Calculated properties

Compound; Space group; Case; Method; Remark; Electron effective mass m* [mₑ]; measured
monoclinic Sn2Ge2SeS2Te; Pm; -; rev-vdW-DF2; -; 0.48; -
rhombohedral GeSb2SeTe3; R3m; -; r2SCAN; doubtful; 0.13; -
monoclinic SnSi2N4; P21/m; -; PBEsol+D3(BJ); -; 0.43; -
trigonal In2SeS; P-3m1; sheet, thickness 1 layer; PBEsol+D3; -; 0.21; -
monoclinic Al4PSbAs2; Cm; -; PBE+D3; doubtful; 0.32; -
Mg2InAl3O8; Cm; -; r2SCAN; -; 0.35; -
orthorhombic Tl2Ga2SeTeS2; Pma2; -; r2SCAN; -; 0.36; -
orthorhombic KNaAlGaTe4; I222; -; rev-vdW-DF2; -; 0.27; -
triclinic Li4Sc2BiSbS8; P-1; -; PBEsol; -; 0.83; -
Mg2ZnAl2Si3N8; Pm; -; PBEsol; -; 0.37; -
rhombohedral ScGaIn2O6; R3; -; revPBE; -; 0.28; -
monoclinic Sn2Ge2TeSe3; Pm; -; rev-vdW-DF2; -; 0.20; -
Mg2Sn5GeO8; Pm; -; WC; -; 0.34; -
monoclinic Hf2Zr3S10; C2/m; sheet, 2 layers thick; r2SCAN; doubtful: differences from other cells or methods may come from unequal k-meshes, smearings or other settings; 0.54; -
monoclinic AlInB4N6; Cm; -; PBEsol; -; 0.52; -
BaSrF2I2; P21/m; -; PBE; -; 0.36; -
monoclinic BaSrSn2O4; P21; -; PBEsol; -; 0.69; -
rhombohedral HfZrTiS6; R3; sheet, thickness 1 layer; GLLB-SC; -; 0.59; -
Janus SnSSe; -; sheet, 3 layers thick; rev-vdW-DF2; -; 0.37; -
monoclinic InGa2Al2As5; Cm; -; PBE+D3; -; 0.04; -
tetragonal Al2Cl5F; I4/mmm; -; r2SCAN; -; 0.29; -
orthorhombic CdZn3S2O2; Amm2; -; PBE+U; -; 0.19; -
monoclinic MgZn2Cd3O6; Cm; -; PBE+D3; -; 0.10; -
hexagonal Na3Ba3BiP2; P-6; -; PBE+D3(BJ); -; 0.22; -
orthorhombic antimony selenide; Pnma; -; PBE+D3(BJ); -; 0.17; electron mass 2.2 m_e
Cd4TeSe2S; P-42m; -; PBEsol; -; 0.05; -
In3Al3Se4Te2; -; sheet; PBEsol; -; 0.24; -
monoclinic Bi3SbS2Te4; Cm; -; r²SCAN+D3(BJ); -; 0.14; -
rhombohedral Pb4SnSe3Te2; R3m; -; r²SCAN+rVV10; doubtful; 0.15; -
rhombohedral LaSc2GaO6; R3; -; PBEsol; doubtful; 3.96; -
monoclinic CdZn3O4; Pm; -; LDA; -; 0.10; -
orthorhombic AlInPAs; I212121; -; PBE+D4; -; 0.10; -